First-principles data

[DFT (r2SCAN)] 21R-SiC (space group R3m), +2.4% uniaxial strain parallel to [1-100]: lattice parameter along the a axis = 3.131 Å, c = 52.77 Å, mass density = 3.166 g/cm³, mean nearest-neighbor separation = 1.891 Å, min. Si–1NN distance = 1.889 Å, maximum first-shell bond length around silicon = 1.914 Å [lab value: unstrained SiC (21R, R3m): a = 3.08, c = 52.89 Å; unstrained SiC (alpha, P63mc): density = 3.15 g/cm³ (single crystal)]